Computed values

[HSE06] Sr2AgCuS2F2 (space group P-4m2): ε_inf = 4.50, refraction index = 2.12, birefringence Δn = 0.242, normal-incidence reflectance below the band gap = 0.129, electronic dipole polarizability = 18.4 Å³ per formula unit
[r²SCAN] natroxalate (Na2C2O4): cv at 298 K = 0.983 J g⁻¹ K⁻¹